r2SCAN+D3(BJ)-ATM predicts that orthorhombic Zr3TiO8 (010) (Cmmm, #65) (d_slab = 10.2 Å) has a theoretical band gap of 2.04 eV.